Computed values

Q: What does PBEsol give for Si: silicon with 1 F and 1 Sn added, and 3 Si removed, in charge state −1, structure 436d90?
A: The relative energy (starting structure = 0) is -0.71 eV.